First-principles data

Q: What does DD-r2SCANH give for GaCrInF6 in No. 5?
A: The theoretical largest energy gap near the Fermi level is 5.843 eV, the theoretical energy gap between occupied and unoccupied states is 5.843 eV and the highest spin moment of any atom is 3.401 μ_B.

Q: What does DD-RSH-CAM give for a Ru dopant on a Fe site (Ru_Fe) in FePS in No. 14 (1 in every 12 substituted)?
A: The theoretical largest energy gap near the Fermi level is 0.598 eV and the theoretical energy gap between occupied and unoccupied states is 0.598 eV.
As measured, undoped FePS (arsenopyrite type, P21/c) has a band gap of 0.25 eV (ceramic, thermal gap, from data above 500 K, resistivity versus temperature).

Task: estimate the HSE06 result for a Cl dopant on a Se site (Cl_Se) in PbSe2 in No. 205 (1 in every 16 substituted).
Answer: theoretical largest energy gap near the Fermi level 1.061 eV and theoretical energy gap between occupied and unoccupied states 0.000 eV

Task: estimate the r²SCAN result for a Gd dopant on a Cd site (Gd_Cd) in CdSiP2 chalcopyrite (1 in every 8 substituted).
Answer: theoretical largest energy gap near the Fermi level 1.497 eV and theoretical energy gap between occupied and unoccupied states 0.000 eV
In experiments on undoped CdSiP2 (chalcopyrite, I-42d), the band gap is 2.2 eV (298 K).

Task: estimate the r²SCAN result for B-site Zn in SrB<sub>2</sub>PtO<sub>6</sub> in R-3, #148 (1 in 8).
Answer: theoretical largest energy gap near the Fermi level 2.121 eV and theoretical energy gap between occupied and unoccupied states 0.000 eV

Q: What does DSH give for HgC4N2H4Br2 in No. 12?
A: The theoretical largest energy gap near the Fermi level is 5.172 eV and the theoretical energy gap between occupied and unoccupied states is 5.172 eV.

Q: What does PBEsol give for a neutral vacant Ti site (Va_Ti) in TiAu3NaTe4 in No. 215 (cell size N_atoms = 36) (remark: doubtful: the moment doesn't fit the electron count, so bands are partly filled on this k-mesh)?
A: The theoretical largest energy gap near the Fermi level is 0.520 eV and the theoretical energy gap between occupied and unoccupied states is 0.000 eV.

Q: What does HSE06 give for ZnSnPAs in I212121 (remark: doubtful)?
A: The theoretical largest energy gap near the Fermi level is 1.136 eV and the theoretical energy gap between occupied and unoccupied states is 1.136 eV.